Formula; Space group; Case; Method; Remark; CBM effective mass [m_e]; measured
WS2; P-6m2; at 4.5 GPa; r2SCAN+D3(BJ); -; 0.54; -
BaSrZrTiO6; F-43m; -; PBEsol+U; -; 0.59; -
coesite (SiO2); -; (100) biaxial strain, ε∥ = +2%, ε⊥ = 0; PBEsol; -; 0.47; SiO2 (amorphous): electron mass = 0.5 m_e (film, tunnelling effective mass, thermally grown thin oxide, Fowler-Nordheim tunnelling)
BaVCl6; R-3; -; r2SCAN; -; 1.76; -
Ag3GeF7; R3m; lattice fixed to that of Ag3TiF7; LDA; -; 0.44; -
C6H14N8NiO2; P2_1/c; P = 8 GPa; mTASK; -; 3.61; -
MgAg2GeSe4; Ama2; -; MS1; -; 0.10; -
Ba2SrCaS4; Imma; -; r2SCAN; -; 0.45; -
β-tetrathiafulvalene (C6H4S4); -; P = 3 GPa; rVV10; doubtful; 2.30; -
C12H12P2S2; P-1; P = 3 GPa; rVV10; -; 1.21; -
Rb3TaSe4; I-43m; -; optB86b-vdW; -; 0.88; -
BaSrMgS2I2; Cmmm; -; vdW-DF-cx; -; 0.43; -